| Crystal | Symmetry | System | Theory | Mean density of states in a window of roughly ±0.4 eV centred on EF [states/eV per atom] |
|---|---|---|---|---|
| hexagonal Au2InSn3 | P-6m2 | Zn_Au (next to 1 Au, 1 In and 6 Sn), 1/12 substitution | HSE06 | 0.388 |